First-principles data

An O atom (bonded to 3 In; 2.70 Å from the defect) at an O vacancy (charge +2; the missing O was bonded to 2 In and 1 Ga; nearest metals In at 2.5 Å, Ga at 3.0 Å, In at 3.0 Å, Zn at 3.1 Å and In at 3.3 Å) in amorphous InGaZnO4 of low density (5.53 g/cm³) was studied in HSE06 on r2SCAN geometries (remark: such values missed their lab check; a learned potential made the glass), where its quadrupole coupling C_Q of ¹⁷O equals 6.41 MHz.